Cu3GeSi2O9 (P-1) by r²SCAN+DMFT at 600 K, paramagnetic => maximum root-mean-square z component of the instantaneous local moment in DMFT 0.94 Bohr magnetons, largest long-lived local moment of the paramagnet along a single axis from dynamical mean-field theory 0.86 Bohr magnetons